[r²SCAN] V5Si (Cmmm): a-axis lattice constant = 4.074 Å, b lattice parameter = 12.28 Å, c = 3.122 Å, crystallographic density Dx = 6.013 g/cm3, average nearest-neighbour interatomic distance = 2.536 Å
[GGA-PBEsol] rhombohedral Sb (R-3m): a-axis lattice constant = 4.319 Å, c = 11.14 Å, crystallographic density Dx = 6.740 g/cm3, average nearest-neighbour interatomic distance = 2.921 Å, average distance d_avg from Sb to the 6 nearest atoms = 3.121 Å; vs measured: a = 4.307, c = 11.273 Å (trigonal), density = 6.68 g/cm³ (grey, 293 K)
[GGA-PBEsol] InAu2Bi (Pm): a-axis lattice constant = 4.018 Å, b lattice parameter = 4.115 Å, c = 5.724 Å, crystallographic density Dx = 13.34 g/cm3, average nearest-neighbour interatomic distance = 2.857 Å, conventional unit-cell parameter β = 109.3 deg
[r²SCAN] CdHg5S4Te2 (P3m1), +1% uniaxial strain along [11-20]: a-axis lattice constant = 4.330 Å, c = 21.24 Å, crystallographic density Dx = 7.159 g/cm3, average nearest-neighbour interatomic distance = 2.626 Å, minimum first-shell distance around Hg = 2.548 Å, maximum distance from Hg to its first-shell neighbors = 2.853 Å